Computed values

Compound	Case	Theory	Remark	Result
gaseous Se(NEtMe)2	name: bis(ethylmethylamido)selenium	ωB97M-V without VV10//ωB97X-D3(BJ)	-	permanent dipole moment 1.75 D
gaseous Ta(PH2)I4	-	ωB97X-D3(BJ)	-	total dipole moment 0.74 D
gaseous IrH4F2	-	ωB97X-D3(BJ)	a species has a lower, rearranged form	total dipole moment 2.17 D
gaseous RuH3I(PF3)3	-	ωB97X-D3(BJ)	a species has a lower, rearranged form	total dipole moment 3.11 D
gaseous Ti(SiF2I)I3	-	ωB97X-D3(BJ)	-	total dipole moment 2.72 D
gaseous V(SiCl3)Cl3	-	ωB97X-D3(BJ)	-	total dipole moment 1.27 D